With r2SCAN meta-GGA, we obtain for Pt3NiB2 in C2/m, no. 12 an occupation n_3d per Ni atom of 8.8, a nickel 3d band centre (filled states only, Fermi level at zero) of -2.31 eV, an occupation n_5d per Pt atom of 8.8, a platinum 5d band centre (filled states only, Fermi level at zero) of -4.11 eV, an occupation n_2p per B atom of 2.5 and a boron 2p band centre (filled states only, Fermi level at zero) of -5.53 eV.